Computed values

Formula	Space group	Method	Volume [Å³/atom]
NbW3S4Se4	Imm2	rVV10	20